| Compound | Symmetry | Case | Functional | Remark | Result |
|---|---|---|---|---|---|
| HfTiN | C2/m | neutral Ti-on-Hf antisite, 36-atom cell, from the pure elements | HSE | doubtful: it includes the strain energy of another functional's geometry | ΔE_f 0.0 eV |
| Sc4Pd2NiZn | R-3m | (11-20) surface, 11.5 Å film | PET-OMat-S (machine-learned potential) | - | surface formation energy 1.1 J m⁻² |